Computed values

According to r2SCAN meta-GGA, wurtzite CuH has a mean phonon frequency (Cu) of 104 cm-1 and a mean phonon frequency (H) of 1098 cm-1. According to r2SCAN meta-GGA, Fe3 Mn1 Te4 in Cm, No. 8 has a mean phonon frequency (Mn) of 168 cm-1, a mean phonon frequency (Fe) of 162 cm-1 and a mean phonon frequency (Te) of 105 cm-1. According to r2SCAN meta-GGA, BaZn2 in C2/c has a mean phonon frequency (Ba) of 74 cm-1 and a mean phonon frequency (Zn) of 97 cm-1. According to r2SCAN meta-GGA, post-perovskite CaPtO3 has a mean phonon frequency (Ca) of 231 cm-1, a mean phonon frequency (Pt) of 197 cm-1 and a mean phonon frequency (O) of 475 cm-1.